{"formula": "spinel CoGa₂O₄", "case": "+1% axial strain in the [110] direction", "xc": "DFT-PBE", "ρ [g/cm^3]": 5.759, "avg. NN distance r_NN [angstrom]": 2.001, "min. Co–1NN distance [angstrom]": 1.991, "maximum first-shell bond length around cobalt [angstrom]": 1.998, "⟨ε_⊥⟩ [%]": -0.306}
{"formula": "ordered Mg₀.₅Zn₀.₅SnO₂", "sg": "Pmmm", "case": "with the lattice vectors of MgCd₂ZnO₄", "xc": "DFT-r2SCAN", "electronic DOS in a window of about ±0.2 eV centered on the Fermi energy [states/eV per atom]": 0.262}